{"formula": "Pt7InBi2P2", "sg": "I4/mmm", "xc": "DFT (r2SCAN)", "electrons per atom (filled shells, Pt 5d)": 8.9, "band centre from the Fermi level (filled shells, Pt 5d) [eV]": -3.53, "electrons per atom (filled shells, In 5s)": 1.2, "band centre from the Fermi level (filled shells, In 5s) [eV]": -6.47, "electrons per atom (filled shells, In 5p)": 2.1, "band centre from the Fermi level (filled shells, In 5p) [eV]": -4.65}
{"formula": "CuBe2GaS4", "sg": "I-42m", "xc": "DFT (r2SCAN)", "shear modulus [GPa]": 52.0, "Young's modulus [GPa]": 131, "Poisson ratio": 0.26, "density [g/cm³]": 3.53, "hydrostatic bulk modulus [GPa]": 92.3, "universal anisotropy index": 0.54}
{"formula": "YNi2Sn", "sg": "P63/mmc", "xc": "DFT (r2SCAN)", "states at the Fermi level [per eV per atom]": 0.55}
{"formula": "CsCuZrSeS₂", "sg": "Cmcm, orthorhombic", "xc": "r2SCAN+rVV10", "field gradient Vzz (Cs) [×10²¹ V/m²]": -8.50, "field gradient's asymmetry (Cs)": 0.87, "quadrupole coupling size (Cs) [MHz]": 0.705, "highest NQR line (Cs) [MHz]": 0.139, "field gradient Vzz (Cu) [×10²¹ V/m²]": 0.41, "field gradient's asymmetry (Cu)": 0.86}